With PET-OMat-S (machine-learned potential), we obtain for the (111) surface plane of cubic Hf$_{2}$Ru$_{6}$C (Fm-3m, #225) (13.7 Å thick) a surface energy γ of 2.22 J/m2.
With LDA, we obtain for the (101) surface of Ba3Y2O6 (I4/mmm) (8.5 Å film) (remark: doubtful: it includes the strain energy of another functional's geometry) a surface energy γ of 0.85 J/m2.
With GGA-PBEsol, we obtain for the (010) surface plane of orthorhombic InAlN$_{2}$ (Pna2$_{1}$, #33) (10.0 Å thick) a surface energy γ of 1.90 J/m2.
With r²SCAN, we obtain for the (100) surface of Rh2In5 (C2/m) (13.2 Å film) a surface energy γ of 1.02 J/m2.
Calculations on the (100) surface plane of tetragonal Ti$_{3}$Au$_{4}$Al (I4/mmm, #139) (4.4 Å thick) with PET-OMat-S (machine-learned potential) yield a surface energy γ of 1.32 J/m2.
With LDA, we obtain for the (100) surface of Pd7AlGe2 (I4/mmm) (4.0 Å film) (remark: doubtful: it includes the strain energy of another functional's geometry) a surface energy γ of 1.79 J/m2.
Calculations on the (101) surface plane of tetragonal AuGaSe$_{2}$ (P4$_{2}$/m, #84) (4.4 Å thick) with GGA-PBEsol yield a surface energy γ of 0.29 J/m2.
With HSE, we obtain for the (100) surface of Nb2NiGe2 (C2/m) (4.3 Å film) (remark: doubtful: it includes the strain energy of another functional's geometry) a surface energy γ of 1.95 J/m2.